Computed values

Formula & System & Method & Remark & Result \\
\hline
Σ17 (410)[001] symmetric tilt grain boundary in CsCl-type NiAl & - & DFT-r2SCAN & not checked against measurements & grain boundary energy 1.219 J/m²; excess volume per area 0.36 Å \\
a single Co adatom on Cu(100) with Si in a quarter of its top layer & - & r2SCAN+rVV10 & this method missed its lab check on metal adatoms; the added element's arrangement is assumed; one such structure, met by chance & adsorption energy from the free atom, once it has entered or rearranged the surface -3.723 eV \\
gaseous GaFBr⁻ & singlet, anion of: bromofluorogallium & ωB97X-D3(BJ) & - & zero-point energy 0.051 eV \\
the gas-phase dissociative ionization e⁻ + Rh(MeCp)(cod) → Rh(cod)⁺ + MeCp + 2 e⁻ & cod: 1,5-cyclooctadiene & ωB97M-V//ωB97X-D3(BJ) & not checked against measurements & thermochemical threshold energy at 0 K 9.86 eV \\
surface reaction SiH2OC(CF3)(CHC(CF3)(O))(ads) → hfac(ads) + SiH2(ads) on Rh(211) & hfac: hexafluoroacetylacetonate & r2SCAN+rVV10//rev-vdW-DF2 & not checked against measurements; the slab's lower magnetic state isn't used & reaction energy (each species adsorbed separately) -0.27 eV \\
α-quartz silicon dioxide & boron–hydrogen defect pair (B(Si)–H(i)), charge 0, C1 symmetry, local vibrational mode: the 2nd highest of 7 & DFT-r2SCAN & its lab check passed, but had no case like this & harmonic wavenumber 1352 cm-1; harmonic wavenumber (¹⁰B in place of ¹¹B at the defect's B) 1389 cm-1; harmonic wavenumber (¹⁸O in place of ¹⁶O at an O 1.37 Å from the defect's B) 1340 cm-1 \\
the aqueous cleavage of the Si-O bond of Si(OH)-O at a corner of the cage Si4O6, whose other corners bear H (a cluster model of SiO2) by HF2⁻ & 3 further explicit waters, etchant at 1 mol/L, associative path & ωB97M-V/SMD//B3LYP-D4 & this method missed its lab check & Gibbs energy of the reactant complex relative to the separated reactants (25 °C) 13.9 kJ/mol; Gibbs energy of the first transition state relative to the separated reactants (Si-F forms, 25 °C) 29.0 kJ/mol; Gibbs energy of the intermediate relative to the separated reactants (adduct, 25 °C) 7.4 kJ/mol; Gibbs energy of the second transition state relative to the separated reactants (Si-O breaks, 25 °C) 19.6 kJ/mol; Gibbs energy of the product complex relative to the separated reactants (25 °C) -57.0 kJ/mol \\
GaMe3 adsorbed on fluorinated monoclinic HfO2(-111), with 18.3 F per nm² & coverage 0.76 per nm², intact & ωB97M-V//r2SCAN+rVV10 & not checked against measurements; the surface is metastable, as it has a lower form & adsorption energy (negative if bound) -0.63 eV \\
a 3-atom Ni cluster on bare NiSi(010), in the setting Pnma, whose b is the shortest axis & lowest form found, including any reaction with the surface & r2SCAN+rVV10 & may include a change of the surface itself; it reacts with the surface, and a lower structure may well be missing; the thin slab distorts; the surface is metastable, as it has a lower form & shortest Ni-Ni distance within the cluster 2.57 Å; shortest distance to a surface Si atom 2.22 Å; net Bader charge on the cluster -0.90 e; net Hirshfeld spin moment on the cluster 0.0 μB; adhesion energy against the free cluster frozen in this shape (positive if bound) 13.58 eV \\
amorphous Si3N4 with 4.3×10¹⁴ cm⁻² NH2 and 4.3×10¹⁴ cm⁻² NH & reaction C2H5S2* + H* → ethanedithiol at a full inhibitor layer of 1,2-ethanedithiol (bound by ethanedithiol + NH2* → C2H5S2* + NH3; 3.4 per nm²), 1.16 nm² cell & transition-state theory on HSE06-D3(BJ)//r2SCAN+rVV10 & r2SCAN+rVV10 missed its lab check on layers' densities and losses; a lower path may exist; its edge-sharing tetrahedra may be unusually reactive; one patch of a glass that a learned potential made; the products lie above the transition state; the reference surface relaxed to a lower form; the slab has a lower form; with estimated vibrations & log10 of the rate constant of the forward reaction in s⁻¹ (250 °C) -10.6 \\
gaseous GeHBr2 & name: dibromogermyl radical & r2SCAN-D4//ωB97X-D3(BJ) & not checked against measurements & vertical ionization energy 8.90 eV; adiabatic ionization energy 8.03 eV; vertical electron affinity 2.14 eV; adiabatic electron affinity 3.00 eV; anion vertical detachment energy 3.47 eV \\
gaseous Mo(PF3) & name: (trifluorophosphine)molybdenum & PBE0-D3(BJ)//ωB97X-D3(BJ) & a ground state's spin is unsure & electronic energy of the septet relative to the quintet 0.03 eV \\